Simulation summary

* ordered Mg<sub>0.5</sub>Cd<sub>0.5</sub>S<sub>0.75</sub>Se<sub>0.25</sub>(010) slab (#8), 4.1 Å film: LDA conduction band minimum below the vacuum level 3.7 eV